First-principles data

With optB88-vdW//rev-vdW-DF2, we obtain for RuF5(a) → RuF4(a) + F(a) on the Ru(0001) surface with a preadsorbed zinc density of 15.7 atoms/nm² (slab area 1.02 × 10⁻¹⁴ cm² per cell) (remark: the same calculation in rev-vdW-DF2 missed its lab check on clean surfaces' barriers) an apparent activation energy relative to the gas-phase reactant of -2.89 eV and a transition-state energy relative to that on the clean surface, both referenced to the gas phase of 1.35 eV. Calculations on the reaction Rh(cod)(Cp)* → Rh(cod)* + (Cp)* on Rh(111) precovered with 1.3 (Cp) per nm² (1.57 nm² cell, cod: 1,5-cyclooctadiene) with rev-vdW-DF2 (remark: this method missed its lab check on clean surfaces' barriers; the path may rise further; any barrier to entering the layer is left out; only an estimate, as no saddle converged) yield an apparent activation energy relative to the gas-phase reactant of -0.62 eV. Calculations on the dissociation of adsorbed MoOCl3 into adsorbed MoOCl2 and Cl on NH-precovered Mo(110) (10.7 NH per nm²) (slab area 1.12 × 10⁻¹⁴ cm² per cell) with RPBE//rev-vdW-DF2 (remark: the layer rearranges into a higher form than its reference, and a lower one may exist) yield an apparent activation energy relative to the gas-phase reactant of -0.19 eV and a transition-state energy relative to that on the clean surface, both referenced to the gas phase of 2.82 eV. With RPBE//rev-vdW-DF2, we obtain for SiF3N(CH3)2* → SiF2N(CH3)2* + F* on the Si-terminated Mo5Si3(110) surface an apparent activation energy relative to the gas-phase reactant of 1.59 eV.